Formula; Case; Functional; Remark; Result
amorphous SiO2 with 4.1×10¹⁴ OH/cm²; "reaction O-[C6H12BO2]* + MoO2Cl2 → O-MoOCl2(O[C6H12BO2])* at a full inhibitor layer of pinacolborane (bound by HBpin + H* → BC6H12O2* + H2; 2.8 per nm²), 1.45 nm² cell, gas at 10 Pa"; transition-state theory on r2SCAN+rVV10; "not checked against measurements; an unconfirmed saddle; one patch of a glass that a learned potential made; the product can fall back, so it assumes a further step that takes 1 s; the reference layer relaxed to a lower form; the slab has a lower form; with estimated vibrations"; "common logarithm of the net per-site reaction rate in s⁻¹ at 250 °C, competition from other reactions ignored -12.2; common logarithm of the net per-site reaction rate in s⁻¹ at 400 °C, competition from other reactions ignored -12.5; common logarithm of the net per-site reaction rate in s⁻¹ at 550 °C, competition from other reactions ignored -12.6"
amorphous HfO2 with 6.7 OH per nm²; "reaction [C2H5S]* + HfCl4 → Cl* + [C2H5S]HfCl3 at a full inhibitor layer of ethanethiol (bound by EtSH + OH* → C2H5S* + H2O; 3.3 per nm²), 1.19 nm² cell, gas at 10 Pa"; transition-state theory on r2SCAN+rVV10; "not checked against measurements; from a constrained structure, not a true saddle; in the adsorbed product the ligand only bridges to the surface; one patch of a glass that a learned potential made; the constraint may raise the top; the products lie above the transition state; with estimated vibrations"; "common logarithm of the net per-site reaction rate in s⁻¹ at 150 °C, competition from other reactions ignored 1.8; common logarithm of the net per-site reaction rate in s⁻¹ at 250 °C, competition from other reactions ignored 3.6; common logarithm of the net per-site reaction rate in s⁻¹ at 350 °C, competition from other reactions ignored 3.1"
Ru(0001) (clean surface); "reaction [C4H9S]* + Ru(chd)(CO)3 → [C4H9S]Ru(chd)(CO)2* + CO (Ru(chd)(CO)3 = tricarbonyl(1,3-cyclohexadiene)ruthenium) at a full inhibitor layer of butanethiol (bound by BuSH → C4H9S* + ½ H2; 5.7 per nm²), 1.57 nm² cell, gas at 10 Pa"; transition-state theory on optB88-vdW//r2SCAN+rVV10; "not checked against measurements; from a constrained structure, not a true saddle; the final products' energy is unknown; with estimated vibrations"; "common logarithm of the net per-site reaction rate in s⁻¹ at 150 °C, competition from other reactions ignored -72.9; common logarithm of the net per-site reaction rate in s⁻¹ at 250 °C, competition from other reactions ignored -59.8; common logarithm of the net per-site reaction rate in s⁻¹ at 350 °C, competition from other reactions ignored -50.8"
W(110) (clean surface); "reaction Mo(NtBu)2(NMe2)2 → Mo(NtBu)(NMe2)2* + NtBu* (Mo(NtBu)2(NMe2)2 = bis(tert-butylimido)bis(dimethylamido)molybdenum) at a full inhibitor layer of butanethiol (bound by BuSH → C4H9* + S* + ½ H2; 2.7 per nm²), 1.48 nm² cell, gas at 10 Pa"; transition-state theory on optB88-vdW//r2SCAN+rVV10; "not checked against measurements; from a constrained structure, not a true saddle; the inhibitors move aside, over an unknown barrier; the product can fall back, so it assumes a further step that takes 1 s; with estimated vibrations"; "common logarithm of the net per-site reaction rate in s⁻¹ at 150 °C, competition from other reactions ignored -27.0; common logarithm of the net per-site reaction rate in s⁻¹ at 250 °C, competition from other reactions ignored -25.6; common logarithm of the net per-site reaction rate in s⁻¹ at 350 °C, competition from other reactions ignored -24.6"
non-crystalline Si3N4 with areal densities of 4.3 F and 4.3 NH per square nanometre; reaction N-H* + Hf(NMe2)4 → N-Hf(NMe2)3* + HNMe2 (Hf(NMe2)4 = tetrakis(dimethylamido)hafnium), 1.16 nm² cell, gas at 10 Pa; transition-state theory on r2SCAN+rVV10; "this method missed its lab check on sticking probabilities; crowded by its periodic images; its edge-sharing tetrahedra may be unusually reactive; one patch of a glass that a learned potential made; the slab has a lower form; with estimated vibrations"; "common logarithm of the net per-site reaction rate in s⁻¹ at 150 °C, competition from other reactions ignored 3.5; common logarithm of the net per-site reaction rate in s⁻¹ at 250 °C, competition from other reactions ignored 1.7; common logarithm of the net per-site reaction rate in s⁻¹ at 350 °C, competition from other reactions ignored 0.5; common logarithm of the net per-site reaction rate in s⁻¹ at 450 °C, competition from other reactions ignored -0.4"
amorphous Al2O3 with 7.2 OH per nm²; "reaction Mo(cht)(CO)3 → Mo(cht)(CO)2* + CO (Mo(cht)(CO)3 = tricarbonyl(cycloheptatriene)molybdenum) at a full inhibitor layer of acetylacetone (enol) (bound by Hacac + OH* → C5H7O2* + H2O; 3.6 per nm²), less one molecule per cell,, 1.11 nm² cell, gas at 10 Pa"; transition-state theory on ωB97M-V//r2SCAN+rVV10; "not checked against measurements; a lower path may exist; an unconfirmed saddle; one patch of a glass that a learned potential made; the slab has a lower form; with estimated vibrations"; "common logarithm of the net per-site reaction rate in s⁻¹ at 150 °C, competition from other reactions ignored -23.5; common logarithm of the net per-site reaction rate in s⁻¹ at 250 °C, competition from other reactions ignored -19.4; common logarithm of the net per-site reaction rate in s⁻¹ at 350 °C, competition from other reactions ignored -16.7"